DFT results

| compound | symmetry | system | method | remark | electron effective mass [electron masses] | experiment |
|---|---|---|---|---|---|---|
| Mg3Zn2S3Se2 | Cm, #8 | - | r2SCAN meta-GGA | - | 0.22 | - |
| defect chalcopyrite ZnGa2S4 | I-4 | +2% biaxial strain in the (001) plane | DFT (PBEsol) | - | 0.21 | - |
| Al4B4N7As | Pmm2, #25 | - | r2SCAN+D3(BJ) | doubtful | 1.57 | - |
| barium strontium hafnium oxide (BaSrHf2O6) | P4/mmm, #123 | +2% axial strain in the [010] direction | r2SCAN meta-GGA | - | 0.49 | - |
| indium gallium aluminum phosphide (In3Ga2Al2P7) | R3m, #160 | (10-10) biaxial strain, ε = +2.4% | DFT-LDA | - | 0.10 | - |
| Tl2SnSe3 | P-1 | - | DFT (PBEsol) | - | 0.26 | - |
| Li2TaNbO6 | R3 | - | DFT (PBEsol) | doubtful | 1.21 | - |
| lithium tantalum oxide (Li7TaO6) | R3, #146 | - | DFT (PBEsol) | doubtful | 2.39 | - |
| Si2GeN4 | P21/m, #11 | -1% axial strain in the [100] direction | GFN1-xTB (tight binding) | - | 0.96 | - |
| SrHfSe3 | Pm-3m | - | DFT (PBE) | doubtful: the gap is so narrow that the bands may be inverted | 0.19 | - |
| Cs3Rb3O2Br2 | Fmmm, #69 | - | DFT (PBE) | doubtful: the gap is so narrow that the bands may be inverted | 0.32 | - |
| Bi4S3Te3 | - | isolated sheet, in-plane uniaxial ε = +1%, ⊥ shortest lattice translation | DFT (PBE) | - | 0.12 | - |
| α-NaH2N | Fddd, #70 | +3% axial strain in the [001] direction | DFT (PBEsol) | - | 0.43 | - |
| TlPbI2Br | P21/m | - | GLLB-SC | - | 0.36 | - |
| cubic SrSnO3 | Pm-3m | - | RPBE | doubtful: the gap is so narrow that the bands may be inverted | 0.12 | - |
| moissanite-6H (SiC) | - | (0001) biaxial strain, ε = -0.8% | DFT (PBE) | - | 0.50 | unstrained SiC (6H, P63mc): electron mass 0.61 m_e |